First-principles data

- amorphous indium gallium oxide with an atomic In:Ga ratio of 2:1, Ga atom (with a share of the trapped electrons; neighbours O at 1.87, 1.95 and 1.97 Å; nearest metal In at 2.65 Å; 1.81 Å from the defect) at an O vacancy holding one H (charge -1; as H on metal; the missing O was bonded to 2 In and 1 Ga; nearest metals In at 1.6 Å, Ga at 1.8 Å, In at 2.2 Å, In at 3.5 Å and In at 3.5 Å): DFT (r2SCAN) (remark: such values missed their lab check; a learned potential made the glass; it may ionize in a larger cell; metals trap two of the electrons, and in HSE06 such forms are almost never as stable as charge +1) quadrupole coupling C_Q of ⁷¹Ga 17.8 MHz, field-gradient asymmetry η 0.24
- HI adsorbed on Si-terminated MnP-type RhSi(011) (axes b < a < c) precovered with 8.8 I per nm², 1.58 nm² surface supercell: RPBE//rev-vdW-DF2 (remark: the same calculation in rev-vdW-DF2 missed its lab check on clean surfaces) adsorption energy (negative if bound) 0.10 eV
- initially bare rutile GeO2(110), after adsorbing 2.8 HF per nm², 1.07 nm² cell: HSE06//r2SCAN+rVV10 (remark: sensitive to the slab's thickness) highest occupied level of the slab's upper half (relative to vacuum) -9.16 eV, lowest unoccupied level of the slab's upper half (relative to vacuum) -4.67 eV
- a-SiO2 at a surface coverage of 4.1 OH/nm², reaction O-H* + O-Al(OH)2* → (O)2Al(OH)* + H2O (condensation; following O-H* + AlMe3 → O-AlMe2* + CH4 and then O-AlMe2* + H2O → O-AlMe(OH)* + CH4 and then O-AlMe(OH)* + H2O → O-Al(OH)2* + CH4; the grafted Al is bonded to one O and one OH of the surface), 1.45 nm² surface cell: HSE06-D3(BJ)//r2SCAN+rVV10 with a CCSD(T) cluster correction (remark: not checked against measurements; one patch of a glass that a learned potential made) activation barrier 0.73 eV, reverse barrier (from the adsorbed products) 0.70 eV, overall barrier (largest rise from any state to a later one, desorption included) 1.52 eV
- amorphous oxide with a metal composition of In:Ga:Zn = 1:1:4, O atom (bonded to 1 In, 2 Ga and 1 Zn; 3.44 Å from the defect) at interstitial H (charge +1; as a hydroxyl; nearest metals Zn at 2.4 Å, Ga at 2.4 Å, Zn at 2.6 Å, In at 2.7 Å and Ga at 2.8 Å): LAK on r2SCAN geometries (remark: such values missed their lab check; a learned potential made the glass; includes a lasting rearrangement of the glass) quadrupole coupling C_Q of ¹⁷O 1.88 MHz
- ZrHfO4 (Pc, no. 7), (Ga_Hf + Ti_Hf) complex, polar orthorhombic phase, Hf and Zr in alternate (001) planes, charge 0, spin 1/2, about C1 symmetry, nucleus: Hf with 7 O at 2.10 to 2.28 Å, 3.5 Å from the atom with the most spin: hybrid DFT (HSE06) (remark: hardly checked against measurements for such a metal; a lower, rearranged state exists; the isotropic part lacks core polarization) principal ¹⁷⁷Hf hyperfine value (smallest in size) -13.1 MHz, principal ¹⁷⁷Hf hyperfine value (middle in size) -13.9 MHz, principal ¹⁷⁷Hf hyperfine value (largest in size) -14.7 MHz
- MoSi2 (P6_222, no. 180), C40 phase, pure shear stress on the (11-21) plane in the [1-100] direction: DFT (r2SCAN) (remark: treated as a metal, though r2SCAN gives it a small gap) strain energy (at 21% shear strain) 266.4 meV/atom, strain energy (at 22.8% shear strain) 299.8 meV/atom, strain energy (at 24.5% shear strain) 331.2 meV/atom
- heavily titanium-doped 3C-SiC (F-43m, doping concentration 1.5×10²¹ cm⁻³, 3.12% C-site substitution), ordered neutral dopants, r2SCAN lattice parameters of the pristine host, site symmetry 3m, spin-orbit coupling neglected: DFT (r2SCAN) (remark: not checked against measurements) shift on doping of the lowest level into which the valence band edge splits -0.242 eV, spectral weight of the lowest level into which the valence band edge splits 75 %, shift on doping of the second-lowest level into which the valence band edge splits 0.973 eV, spectral weight of the second-lowest level into which the valence band edge splits 12 %